Computed values

GGA-PBE run on InScLa₂O₆ (P2₁/c) finished: minimum distance from La to its nearest neighbors = 2.383 Å, longest La bond length in the first coordination shell = 3.029 Å